Computed values

At the r²SCAN+rVV10 level, HfZr2TaSe8 (P2/m, No. 10) (remark: doubtful: it includes the strain energy of another functional's geometry) shows a heat of formation of -1.38 eV per atom.
At the r²SCAN level, ZrNb2SiC4 (R3m, No. 160) shows a heat of formation of -0.38 eV per atom.
At the SevenNet-l3i5 (machine-learned potential) level, ZrPd2NiGe2 (P-4m2) shows a heat of formation of -0.51 eV per atom.
According to r²SCAN+rVV10, La2Co2Pb (R-3m, No. 166) has a heat of formation of 0.16 eV per atom.